With PBEsol, we obtain for wurtzite AlN alloyed with La at 8.33% of the cation sites ((0001) growth plane, -1% biaxial strain, disorder represented by a single quasi-random Al₄₄La₄N₄₈ supercell) (remark: the same calculation in r2SCAN+rVV10 missed its lab check) an ε∞ perpendicular to c of 5.09 and a high-frequency dielectric constant parallel to the c axis of 5.29.

With PBEsol, we obtain for wurtzite AlN co-doped with Ca (25% of cation sites) and Hf (25% of cation sites) (σ = 0, single SQS configuration, Al₂₄Ca₁₂Hf₁₂N₄₈) (remark: the same calculation in r2SCAN+rVV10 missed its lab check) an ε∞ perpendicular to c of 5.68 and a high-frequency dielectric constant parallel to the c axis of 5.96.

Calculations on wurtzite GaN with B on 6.25% of the cation sites (stress-free, one quasi-random Ga45B3N48 cell) with LDA (remark: the same calculation in r2SCAN+rVV10 missed its lab check) yield an ε∞ perpendicular to c of 5.64 and a high-frequency dielectric constant parallel to the c axis of 5.82.

Calculations on wurtzite AlN with Zn on 12.5% of the cation sites and Ge on 12.5% of the cation sites (stress-free, one quasi-random Al36Zn6Ge6N48 cell) with r2SCAN+rVV10 (remark: this method missed its lab check) yield an ε∞ perpendicular to c of 4.57 and a high-frequency dielectric constant parallel to the c axis of 4.78.